First-principles data

Be(OH)2 in P212121 (gap: G0W0, wavelength: 157, thickness: 500) was studied in r²SCAN+rVV10 with independent particles and G0W0's gap, at 157 nm, where its refractive index at 157 nm, if that lies below the direct gap equals 1.59 and its birefringence at 157 nm, if that lies below the direct gap equals 0.032.